orthorhombic Si2TiW (Pmm2), (001) biaxial strain, ε = +1%
functional: r2SCAN
calculated bandgap: 0.00 eV

monoclinic ordered Sc0.25Al0.75N (C2/m)
functional: GLLB-SC
calculated smallest valence-to-conduction band gap at the same k-point: 4.450 eV

ZrAl2Sn (Pmm2), +1% uniaxial strain along [100]
functional: WC
D(E) averaged from about 0.2 eV below to about 0.2 eV above EF: 0.427 states/eV per atom

trigonal BrSbSn (P3m1)
functional: rVV10
remark: doubtful: it relaxed to a cell whose proportions differ from the given one's by over 8%
mean atomic volume: 33.3 Å³/atom

GaIn5Se6, 2D sheet, isotropic in-plane strain of +3%
functional: PET-OMat-S+D3(BJ) (machine-learned potential)
ΔE vs. the undeformed cell: 12.59 meV/atom
mean in-plane 2D stress (positive = tensile): 1.842 N/m

monoclinic C2NbSi (Pm)
functional: PBE
D(E) averaged from about 0.4 eV below to about 0.4 eV above EF: 0.320 states/eV per atom

orthorhombic InLiO6Pb2 (Pmm2)
functional: WC
remark: doubtful
D(E) averaged from about 0.2 eV below to about 0.2 eV above EF: 0.037 states/eV per atom

orthorhombic Ga3N4Sb (Amm2)
functional: GFN1-xTB (tight binding)
remark: doubtful: it relaxed to a cell whose proportions differ from the given one's by over 8%
K0: 95 GPa